Simulation summary

r2SCAN run on In2O3 in the amorphous state, O atom (neighbours In at 2.06 Å (which has 4 O), In at 2.09 Å (5 O), In at 2.10 Å (6 O); 2.94 Å from the defect) at an O vacancy with one H 2.6 Å away (charge -1; as H on metal; the missing O was bonded to 4 In; the metals nearest to the vacant site are In at 1.8 Å, In at 2.1 Å, In at 2.3 Å, In at 3.0 Å and In at 3.9 Å) (remark: not checked against measurements; a learned potential made the glass; it may ionize in a larger cell; metals trap two of the electrons, and in HSE06 such forms are almost never as stable as charge +1; without the cell's charged background, about 0.2 eV higher per unit of positive charge; with the core hole its sign may differ) finished: initial-state O 1s core-level shift (CLS) from the mean O binding energy in the defect-free film = -0.05 eV, initial-state ΔBE(O 1s) vs. the same atom without the defect = 0.44 eV
r2SCAN run on amorphous In-Ga-Zn oxide (In:Ga:Zn = 3:2:1), O atom (bonded to 2 In and 2 Ga; 3.63 Å from the defect) at interstitial H (charge -1; as a hydroxyl; nearest metals Ga at 2.4 Å, Ga at 2.5 Å, Zn at 2.5 Å, In at 2.7 Å and In at 2.7 Å) (remark: not checked against measurements; a learned potential made the glass; it may ionize in a larger cell; metals trap two of the electrons, and in HSE06 such forms are almost never as stable as charge +1; without the cell's charged background, about 0.2 eV higher per unit of positive charge; with the core hole its sign may differ) finished: initial-state O 1s core-level shift (CLS) from the mean O binding energy in the defect-free film = -0.14 eV, initial-state ΔBE(O 1s) vs. the same atom without the defect = 0.01 eV
r2SCAN run on amorphous In-Ga oxide (In:Ga = 1:1), O atom (bonded to 1 In and 2 Ga; 2.67 Å from the defect) at an O vacancy (charge 0; the missing O was bonded to 1 In and 2 Ga; nearest metals In at 1.5 Å, Ga at 1.8 Å, Ga at 2.5 Å, Ga at 3.0 Å and Ga at 3.6 Å) (remark: not checked against measurements; a learned potential made the glass; with the core hole its sign may differ) finished: initial-state O 1s core-level shift (CLS) from the mean O binding energy in the defect-free film = 0.21 eV, initial-state ΔBE(O 1s) vs. the same atom without the defect = 0.02 eV
r2SCAN run on amorphous Ga2O3, O atom (bonded to 3 Ga; 3.88 Å from the defect) at an O vacancy (charge +2; the missing O was bonded to 3 Ga; nearest metals Ga at 1.8 Å, Ga at 2.1 Å, Ga at 2.4 Å, Ga at 2.8 Å and Ga at 3.3 Å) (remark: not checked against measurements; a learned potential made the glass; the structure isn't a minimum in HSE06; includes a lasting rearrangement of the glass; without the cell's charged background, about 0.2 eV higher per unit of positive charge; with the core hole its sign may differ) finished: initial-state O 1s core-level shift (CLS) from the mean O binding energy in the defect-free film = 0.04 eV, initial-state ΔBE(O 1s) vs. the same atom without the defect = 0.25 eV
r2SCAN run on In-Zn-O in the amorphous phase (In:Zn at. ratio 5:1), O atom (bonded to 3 In and 1 Zn; 3.57 Å from the defect) at an O vacancy (charge +2; the missing O was bonded to 2 In and 1 Zn; nearest metals Zn at 2.3 Å, In at 2.3 Å, In at 2.5 Å, Zn at 3.0 Å and Zn at 3.1 Å) (remark: not checked against measurements; a learned potential made the glass; without the cell's charged background, about 0.2 eV higher per unit of positive charge; with the core hole its sign may differ) finished: initial-state O 1s core-level shift (CLS) from the mean O binding energy in the defect-free film = 0.25 eV, initial-state ΔBE(O 1s) vs. the same atom without the defect = -0.05 eV
r2SCAN run on amorphous indium gallium zinc oxide with an atomic ratio of In:Ga:Zn = 10:1:1, O atom (bonded to 4 In; 3.93 Å from the defect) at an O vacancy with one H 3.1 Å away (charge -1; as H on metal; the missing O was bonded to 4 In; the metals nearest to the vacant site are In at 1.7 Å, In at 1.9 Å, In at 2.2 Å, In at 3.1 Å and In at 3.7 Å) (remark: not checked against measurements; a learned potential made the glass; it may ionize in a larger cell; metals trap two of the electrons, and in HSE06 such forms are almost never as stable as charge +1; without the cell's charged background, about 0.2 eV higher per unit of positive charge; with the core hole its sign may differ) finished: initial-state O 1s core-level shift (CLS) from the mean O binding energy in the defect-free film = 0.64 eV, initial-state ΔBE(O 1s) vs. the same atom without the defect = 0.17 eV
r2SCAN run on Ga-Zn-O in the amorphous phase (Ga:Zn at. ratio 1:2), O atom (bonded to 1 Ga and 2 Zn; 3.68 Å from the defect) at an O vacancy (charge 0; the missing O was bonded to 1 Ga and 3 Zn; nearest metals Zn at 1.4 Å, Ga at 1.7 Å, Zn at 2.5 Å, Zn at 2.7 Å and Zn at 2.8 Å) (remark: not checked against measurements; a learned potential made the glass; with the core hole its sign may differ) finished: initial-state O 1s core-level shift (CLS) from the mean O binding energy in the defect-free film = 0.03 eV, initial-state ΔBE(O 1s) vs. the same atom without the defect = 0.00 eV
r2SCAN run on In-Zn-O in the amorphous phase (In:Zn at. ratio 1:1), O atom (bonded to 3 In and 1 Zn; 2.92 Å from the defect) at an O vacancy holding one H (charge +1; as H on metal; the missing O was bonded to 2 In and 2 Zn; nearest metals Zn at 1.9 Å, In at 2.1 Å, In at 2.2 Å, Zn at 2.3 Å and Zn at 3.0 Å) (remark: not checked against measurements; a learned potential made the glass; without the cell's charged background, about 0.2 eV higher per unit of positive charge; with the core hole its sign may differ) finished: initial-state O 1s core-level shift (CLS) from the mean O binding energy in the defect-free film = -0.19 eV, initial-state ΔBE(O 1s) vs. the same atom without the defect = 0.15 eV
r2SCAN run on In-Zn-O in the amorphous phase (In:Zn at. ratio 1:5), O atom (bonded to 1 In and 3 Zn; 2.87 Å from the defect) at an O vacancy with one H 2.2 Å away (charge -1; as H on metal; the missing O was bonded to 4 Zn; the metals nearest to the vacant site are Zn at 1.6 Å, Zn at 1.6 Å, Zn at 1.9 Å, Zn at 2.3 Å and Zn at 3.4 Å) (remark: not checked against measurements; a learned potential made the glass; it may ionize in a larger cell; metals trap two of the electrons, and in HSE06 such forms are almost never as stable as charge +1; without the cell's charged background, about 0.2 eV higher per unit of positive charge; with the core hole its sign may differ) finished: initial-state O 1s core-level shift (CLS) from the mean O binding energy in the defect-free film = -0.30 eV, initial-state ΔBE(O 1s) vs. the same atom without the defect = 0.12 eV
r2SCAN run on Ga-Zn-O in the amorphous phase (Ga:Zn at. ratio 5:1), O atom (bonded to 3 Ga; 3.86 Å from the defect) (the lower in shift of 2 such) at an O vacancy (charge 0; the missing O was bonded to 3 Ga; nearest metals Ga at 1.5 Å, Ga at 1.7 Å, Ga at 2.9 Å, Ga at 3.0 Å and Zn at 3.5 Å) (remark: not checked against measurements; a learned potential made the glass; with the core hole its sign may differ) finished: initial-state O 1s core-level shift (CLS) from the mean O binding energy in the defect-free film = -0.31 eV, initial-state ΔBE(O 1s) vs. the same atom without the defect = -0.14 eV
r2SCAN run on amorphous indium gallium zinc oxide with an atomic ratio of In:Ga:Zn = 1:1:4, O atom (bonded to 2 In and 2 Zn; 3.10 Å from the defect) at interstitial H (charge -1; as a hydroxyl; nearest metals Zn at 2.5 Å, In at 2.6 Å, Zn at 2.9 Å, In at 2.9 Å and Zn at 3.4 Å) (remark: not checked against measurements; a learned potential made the glass; metals trap two of the electrons, and in HSE06 such forms are almost never as stable as charge +1; includes a lasting rearrangement of the glass; without the cell's charged background, about 0.2 eV higher per unit of positive charge; with the core hole its sign may differ) finished: initial-state O 1s core-level shift (CLS) from the mean O binding energy in the defect-free film = -0.23 eV, initial-state ΔBE(O 1s) vs. the same atom without the defect = -0.02 eV
r2SCAN run on In-Ga-O in the amorphous phase (In:Ga at. ratio 1:5), O atom (bonded to 3 Ga; 1.98 Å from the defect) at an O vacancy with two H 4.2 and 7.2 Å away (charge +2; as one H on metal and a hydroxyl; the missing O was bonded to 3 Ga; the metals nearest to the vacant site are Ga at 1.9 Å, Ga at 2.2 Å, Ga at 2.3 Å, Ga at 3.0 Å and Ga at 3.0 Å) (remark: not checked against measurements; a learned potential made the glass; without the cell's charged background, about 0.2 eV higher per unit of positive charge; with the core hole its sign may differ) finished: initial-state O 1s core-level shift (CLS) from the mean O binding energy in the defect-free film = 0.78 eV, initial-state ΔBE(O 1s) vs. the same atom without the defect = 0.46 eV
r2SCAN run on amorphous In-Ga-Zn oxide (In:Ga:Zn = 5:1:6), O atom (bonded to 2 In and 2 Zn; 3.59 Å from the defect) at interstitial H (charge +1; as a hydroxyl; nearest metals Zn at 2.4 Å, Ga at 2.6 Å, Zn at 2.6 Å, Zn at 2.7 Å and In at 2.8 Å) (remark: not checked against measurements; a learned potential made the glass; without the cell's charged background, about 0.2 eV higher per unit of positive charge; with the core hole its sign may differ) finished: initial-state O 1s core-level shift (CLS) from the mean O binding energy in the defect-free film = -0.13 eV, initial-state ΔBE(O 1s) vs. the same atom without the defect = 0.00 eV
r2SCAN run on amorphous In-Ga oxide (In:Ga = 1:2), O atom (bonded to 1 In and 2 Ga; 3.60 Å from the defect) at interstitial H (charge -1; as a hydroxyl; nearest metals Ga at 2.3 Å, Ga at 2.5 Å, In at 2.5 Å, Ga at 2.9 Å and In at 3.0 Å) (remark: not checked against measurements; a learned potential made the glass; metals trap two of the electrons, and in HSE06 such forms are almost never as stable as charge +1; includes a lasting rearrangement of the glass; without the cell's charged background, about 0.2 eV higher per unit of positive charge; with the core hole its sign may differ) finished: initial-state O 1s core-level shift (CLS) from the mean O binding energy in the defect-free film = 0.22 eV, initial-state ΔBE(O 1s) vs. the same atom without the defect = -0.10 eV
r2SCAN run on Ga-Zn-O in the amorphous phase (Ga:Zn at. ratio 1:1), O atom (bonded to 3 Ga; 3.65 Å from the defect) at an O vacancy (charge +2; the missing O was bonded to 2 Ga and 1 Zn; nearest metals Ga at 2.0 Å, Ga at 2.4 Å, Zn at 2.7 Å, Ga at 3.5 Å and Ga at 3.7 Å) (remark: not checked against measurements; a learned potential made the glass; without the cell's charged background, about 0.2 eV higher per unit of positive charge; with the core hole its sign may differ) finished: initial-state O 1s core-level shift (CLS) from the mean O binding energy in the defect-free film = 0.16 eV, initial-state ΔBE(O 1s) vs. the same atom without the defect = 0.10 eV
r2SCAN run on amorphous indium gallium zinc oxide with an atomic ratio of In:Ga:Zn = 2:1:2, O atom (bonded to 2 In and 1 Zn; 2.96 Å from the defect) at an O vacancy (charge +2; the missing O was bonded to 3 In and 1 Zn; nearest metals Zn at 2.0 Å, In at 2.2 Å, In at 2.6 Å, Zn at 2.8 Å and In at 3.2 Å) (remark: not checked against measurements; a learned potential made the glass; without the cell's charged background, about 0.2 eV higher per unit of positive charge; with the core hole its sign may differ) finished: initial-state O 1s core-level shift (CLS) from the mean O binding energy in the defect-free film = -0.02 eV, initial-state ΔBE(O 1s) vs. the same atom without the defect = 0.28 eV
r2SCAN run on Ga-Zn-O in the amorphous phase (Ga:Zn at. ratio 2:1), O atom (bonded to 3 Ga; 1.98 Å from the defect) at interstitial H (charge -1; as a hydroxyl; nearest metals Zn at 2.3 Å, Ga at 2.4 Å, Zn at 2.9 Å, Ga at 2.9 Å and Ga at 3.1 Å) (remark: not checked against measurements; a learned potential made the glass; metals trap two of the electrons; includes a lasting rearrangement of the glass; without the cell's charged background, about 0.2 eV higher per unit of positive charge; with the core hole its sign may differ) finished: initial-state O 1s core-level shift (CLS) from the mean O binding energy in the defect-free film = 0.72 eV, initial-state ΔBE(O 1s) vs. the same atom without the defect = 0.06 eV
r2SCAN run on In-Ga-O in the amorphous phase (In:Ga at. ratio 2:1), O atom (bonded to 1 In and 2 Ga; 3.89 Å from the defect) at an O vacancy holding one H (charge -1; as H on metal; the missing O was bonded to 4 In; nearest metals In at 2.1 Å, In at 2.2 Å, In at 2.3 Å, In at 2.4 Å and Ga at 2.7 Å) (remark: not checked against measurements; a learned potential made the glass; it may ionize in a larger cell; metals trap two of the electrons, and in HSE06 such forms are almost never as stable as charge +1; without the cell's charged background, about 0.2 eV higher per unit of positive charge; with the core hole its sign may differ) finished: initial-state O 1s core-level shift (CLS) from the mean O binding energy in the defect-free film = 0.43 eV, initial-state ΔBE(O 1s) vs. the same atom without the defect = 0.00 eV
r2SCAN run on amorphous In-Ga-Zn oxide (In:Ga:Zn = 1:3:6), O atom (bonded to 1 In, 1 Ga and 2 Zn; 2.36 Å from the defect) at interstitial H (charge -1; as H on metal; nearest metals Zn at 1.6 Å, Zn at 1.9 Å, Zn at 2.7 Å, Ga at 2.9 Å and Zn at 3.3 Å) (remark: not checked against measurements; a learned potential made the glass; usually not the lowest form at this charge; includes a lasting rearrangement of the glass; without the cell's charged background, about 0.2 eV higher per unit of positive charge; with the core hole its sign may differ) finished: initial-state O 1s core-level shift (CLS) from the mean O binding energy in the defect-free film = 0.08 eV, initial-state ΔBE(O 1s) vs. the same atom without the defect = -0.20 eV
r2SCAN run on In-Zn-O in the amorphous phase (In:Zn at. ratio 1:2), O atom (bonded to 3 In and 1 Zn; 2.97 Å from the defect) at interstitial H (charge -1; as H on metal; nearest metals Zn at 1.9 Å, In at 1.9 Å, Zn at 1.9 Å, Zn at 3.2 Å and Zn at 3.2 Å) (remark: not checked against measurements; a learned potential made the glass; usually not the lowest form at this charge; includes a lasting rearrangement of the glass; without the cell's charged background, about 0.2 eV higher per unit of positive charge; with the core hole its sign may differ) finished: initial-state O 1s core-level shift (CLS) from the mean O binding energy in the defect-free film = -0.43 eV, initial-state ΔBE(O 1s) vs. the same atom without the defect = -0.20 eV
r2SCAN run on amorphous indium gallium zinc oxide with an atomic ratio of In:Ga:Zn = 2:1:3, O atom (bonded to 2 In and 1 Zn; 3.33 Å from the defect) at an O vacancy holding two H (charge +2; as one H on metal and a hydroxyl; the missing O was bonded to 3 In and 1 Zn; nearest metals In at 2.1 Å, In at 2.1 Å, Zn at 2.5 Å, In at 2.6 Å and Zn at 3.2 Å) (remark: not checked against measurements; a learned potential made the glass; without the cell's charged background, about 0.2 eV higher per unit of positive charge; with the core hole its sign may differ) finished: initial-state O 1s core-level shift (CLS) from the mean O binding energy in the defect-free film = 0.56 eV, initial-state ΔBE(O 1s) vs. the same atom without the defect = 0.37 eV
r2SCAN run on In-Zn-O in the amorphous phase (In:Zn at. ratio 2:1), O atom (bonded to 3 In and 1 Zn; 2.66 Å from the defect) at an O vacancy (charge 0; the missing O was bonded to 4 In; nearest metals In at 1.7 Å, In at 2.4 Å, In at 2.5 Å, In at 2.8 Å and Zn at 3.7 Å) (remark: not checked against measurements; a learned potential made the glass; includes a lasting rearrangement of the glass; with the core hole its sign may differ) finished: initial-state O 1s core-level shift (CLS) from the mean O binding energy in the defect-free film = 0.35 eV, initial-state ΔBE(O 1s) vs. the same atom without the defect = 0.59 eV
r2SCAN run on amorphous InGaZnO4 (cooled at 270 K/ps), O atom (bonded to 2 In and 2 Ga; 2.87 Å from the defect) at an O vacancy with one H 4.0 Å away (charge +1; as H on metal; the missing O was bonded to 1 In and 2 Zn; the metals nearest to the vacant site are Zn at 1.8 Å, In at 2.2 Å, Zn at 2.3 Å, In at 2.8 Å and Ga at 3.1 Å) (remark: not checked against measurements; a learned potential made the glass; includes a lasting rearrangement of the glass; without the cell's charged background, about 0.2 eV higher per unit of positive charge; with the core hole its sign may differ) finished: initial-state O 1s core-level shift (CLS) from the mean O binding energy in the defect-free film = 0.03 eV, initial-state ΔBE(O 1s) vs. the same atom without the defect = 0.10 eV
r2SCAN run on amorphous In-Ga oxide (In:Ga = 3:1), O atom (of a hydroxyl; neighbours Ga at 2.08 Å (which has 6 O), In at 2.14 Å (5 O), Ga at 2.16 Å (5 O); H at 0.992 Å; 0.99 Å from the defect) at interstitial H (charge +1; as a hydroxyl; nearest metals In at 2.6 Å, Ga at 2.6 Å, Ga at 2.7 Å, In at 2.9 Å and In at 2.9 Å) (remark: not checked against measurements; a learned potential made the glass; without the cell's charged background, about 0.2 eV higher per unit of positive charge; with the core hole its sign may differ) finished: initial-state O 1s core-level shift (CLS) from the mean O binding energy in the defect-free film = 1.05 eV, initial-state ΔBE(O 1s) vs. the same atom without the defect = 1.60 eV
r2SCAN run on amorphous In-Ga-Zn oxide (In:Ga:Zn = 1:3:2), O atom (of a hydroxyl; neighbours Ga at 1.87 Å (which has 4 O), In at 2.20 Å (5 O); H at 0.975 Å; 0.97 Å from the defect) at interstitial H (charge +1; as a hydroxyl; nearest metals Ga at 2.4 Å, In at 2.6 Å, Ga at 2.7 Å, Zn at 2.9 Å and Ga at 3.2 Å) (remark: not checked against measurements; a learned potential made the glass; without the cell's charged background, about 0.2 eV higher per unit of positive charge; with the core hole its sign may differ) finished: initial-state O 1s core-level shift (CLS) from the mean O binding energy in the defect-free film = 0.96 eV, initial-state ΔBE(O 1s) vs. the same atom without the defect = 1.42 eV
r2SCAN run on amorphous In-Ga-Zn oxide (In:Ga:Zn = 4:1:1), O atom (bonded to 2 In and 1 Ga; 3.16 Å from the defect) at an O vacancy (charge 0; the missing O was bonded to 2 In, 1 Ga and 1 Zn; nearest metals Zn at 1.7 Å, Ga at 1.7 Å, In at 2.4 Å, In at 2.4 Å and Ga at 3.3 Å) (remark: not checked against measurements; a learned potential made the glass; with the core hole its sign may differ) finished: initial-state O 1s core-level shift (CLS) from the mean O binding energy in the defect-free film = -0.08 eV, initial-state ΔBE(O 1s) vs. the same atom without the defect = -0.15 eV
r2SCAN run on amorphous In-Ga-Zn oxide (In:Ga:Zn = 1:2:1), O atom (bonded to 1 In, 1 Ga and 1 Zn; to 3 Ga without the defect; 2.73 Å from the defect) at interstitial H (charge -1; as H on metal; nearest metals Ga at 1.5 Å, Ga at 2.6 Å, Ga at 2.8 Å, Ga at 3.4 Å and Zn at 3.4 Å) (remark: not checked against measurements; a learned potential made the glass; usually not the lowest form at this charge; includes a lasting rearrangement of the glass; without the cell's charged background, about 0.2 eV higher per unit of positive charge; with the core hole its sign may differ) finished: initial-state O 1s core-level shift (CLS) from the mean O binding energy in the defect-free film = -0.54 eV, initial-state ΔBE(O 1s) vs. the same atom without the defect = -0.49 eV
r2SCAN run on amorphous In-Ga-Zn oxide (In:Ga:Zn = 3:1:1), O atom (bonded to 2 In and 2 Zn; 2.81 Å from the defect) at interstitial H (charge +1; as a hydroxyl; nearest metals Ga at 2.4 Å, Zn at 2.4 Å, Zn at 2.7 Å, In at 3.0 Å and In at 3.2 Å) (remark: not checked against measurements; a learned potential made the glass; without the cell's charged background, about 0.2 eV higher per unit of positive charge; with the core hole its sign may differ) finished: initial-state O 1s core-level shift (CLS) from the mean O binding energy in the defect-free film = -0.23 eV, initial-state ΔBE(O 1s) vs. the same atom without the defect = 0.21 eV
r2SCAN run on In-Zn-O in the amorphous phase (In:Zn at. ratio 1:3), O atom (bonded to 1 In and 3 Zn; 3.67 Å from the defect) at an O vacancy (charge +2; the missing O was bonded to 1 In and 3 Zn; nearest metals Zn at 2.3 Å, In at 2.3 Å, Zn at 2.6 Å, Zn at 2.7 Å and Zn at 2.7 Å) (remark: not checked against measurements; a learned potential made the glass; without the cell's charged background, about 0.2 eV higher per unit of positive charge; with the core hole its sign may differ) finished: initial-state O 1s core-level shift (CLS) from the mean O binding energy in the defect-free film = -0.07 eV, initial-state ΔBE(O 1s) vs. the same atom without the defect = 0.01 eV
r2SCAN run on amorphous indium gallium zinc oxide with an atomic ratio of In:Ga:Zn = 2:3:1, O atom (neighbours Ga at 1.85 Å (which has 5 O), Ga at 1.89 Å (5 O), Zn at 2.18 Å (4 O); 2.87 Å from the defect) at an O vacancy holding one H (charge -1; as H on metal; the missing O was bonded to 1 In, 1 Ga and 1 Zn; nearest metals In at 1.8 Å, Zn at 2.1 Å, Ga at 2.3 Å, In at 3.2 Å and In at 3.3 Å) (remark: not checked against measurements; a learned potential made the glass; it may ionize in a larger cell; metals trap two of the electrons, and in HSE06 such forms are almost never as stable as charge +1; includes a lasting rearrangement of the glass; without the cell's charged background, about 0.2 eV higher per unit of positive charge; with the core hole its sign may differ) finished: initial-state O 1s core-level shift (CLS) from the mean O binding energy in the defect-free film = -0.10 eV, initial-state ΔBE(O 1s) vs. the same atom without the defect = -0.77 eV
r2SCAN run on amorphous In-Ga-Zn oxide (In:Ga:Zn = 5:1:3), O atom (bonded to 1 In, 1 Ga and 2 Zn; 3.00 Å from the defect) at an O vacancy holding one H (charge -1; as H on metal; the missing O was bonded to 3 In and 1 Zn; nearest metals In at 1.6 Å, In at 2.0 Å, Zn at 2.1 Å, In at 2.7 Å and In at 3.4 Å) (remark: not checked against measurements; a learned potential made the glass; it may ionize in a larger cell; metals trap two of the electrons, and in HSE06 such forms are almost never as stable as charge +1; without the cell's charged background, about 0.2 eV higher per unit of positive charge; with the core hole its sign may differ) finished: initial-state O 1s core-level shift (CLS) from the mean O binding energy in the defect-free film = -0.18 eV, initial-state ΔBE(O 1s) vs. the same atom without the defect = -0.09 eV
r2SCAN run on amorphous indium gallium zinc oxide with an atomic ratio of In:Ga:Zn = 3:1:2, O atom (bonded to 1 In and 2 Ga; 2.70 Å from the defect) at an O vacancy (charge 0; the missing O was bonded to 4 In; nearest metals In at 2.0 Å, In at 2.1 Å, In at 2.2 Å, In at 2.6 Å and Ga at 3.5 Å) (remark: not checked against measurements; a learned potential made the glass; includes a lasting rearrangement of the glass; with the core hole its sign may differ) finished: initial-state O 1s core-level shift (CLS) from the mean O binding energy in the defect-free film = 0.31 eV, initial-state ΔBE(O 1s) vs. the same atom without the defect = 0.19 eV